Calculated properties

We ran r2SCAN ΔSCF on r2SCAN+rVV10 geometries on a surface Mo atom (bonded to 10 Mo, and to 2 C of the adsorbate; level with the adsorbate-free surface's top heavy atom; one of 2 alike) beside intact adsorbed 3-hexyne on bare Mo(110) surface (coverage 0.89 × 10¹⁴ cm⁻²) (remark: its lab check passed, but had no case like this) and found that its BE(Mo 3d5/2) relative to the Fermi edge with single-line experimental calibration is 227.85 eV, its Mo 3d5/2 CLS relative to the substrate component is -0.04 eV, its initial-state part of BE(Mo 3d5/2) − BE(substrate Mo 3d5/2) is 0.09 eV and its ΔBE_final(Mo 3d5/2) vs. substrate peak is -0.13 eV.

When a Mo atom (in ClMoO2; bonded to 2 O and Cl, and to 2 Co of the surface) of reacted MoO2Cl2 (split into ClMoO2 (on Co) and Cl (on Co)) on bare Co(0001) surface (coverage 1.19 × 10¹⁴ cm⁻²) is calculated with r2SCAN ΔSCF on r2SCAN+rVV10 geometries (remark: its lab check passed, but had no case like this; its calibration, in a metal, may not carry over; other products may be lower; less sure for a transition metal in a compound), the BE(Mo 3d5/2) relative to the Fermi edge with single-line experimental calibration is 229.16 eV.

We ran LAK ΔSCF on r2SCAN geometries on a Mo atom (bonded to 1 O at 2.27 Å, 8 Mo at 2.61 to 3.21 Å and 1 Al at 2.78 Å; in the electrode's outer plane) in a stack of amorphous Al<sub>2</sub>O<sub>3</sub> MIM capacitor with Mo(110) electrodes (remark: atoms' shifts narrowly missed their lab check; one small model of the interface; the stack has a lower, rebuilt form) and found that its Mo 3d5/2 XPS peak position in binding energy (E<sub>F</sub> = 0, calibrated to one measured peak) is 227.91 eV and its ΔBE (Mo 3d, vs. electrode-interior mean) is -0.21 eV.

When a Mo atom (in Cl4Mo; bonded to 4 Cl, and to 2 Ru and Al of the surface) of reacted MoCl5 (split into Cl4Mo (on Al and Ru) and Cl (on Al and Ru)) on clean RuAl(110) surface (coverage 1.00 × 10¹⁴ cm⁻²) is calculated with PBEsol ΔSCF on r2SCAN+rVV10 geometries (remark: its lab check passed, but had no case like this; its calibration, in a metal, may not carry over; other products may be lower; about the mean of a spin-split line; less sure for a transition metal in a compound), the BE(Mo 3d5/2) relative to the Fermi edge with single-line experimental calibration is 228.30 eV.

When a Mo atom (bonded to 2 O and 2 Cl, and to 3 Co and 2 Si of the surface) of intact adsorbed MoO2Cl2 on adsorbate-free (111) surface of CoSi<sub>2</sub> with Si/Co/Si as its top three atomic layers (coverage 0.91 × 10¹⁴ cm⁻²) is calculated with r2SCAN ΔSCF on r2SCAN+rVV10 geometries (remark: its lab check passed, but had no case like this; partly dissociated, with a bond stretched by over 18%; its calibration, in a metal, may not carry over; less sure for a transition metal in a compound), the BE(Mo 3d5/2) relative to the Fermi edge with single-line experimental calibration is 228.58 eV.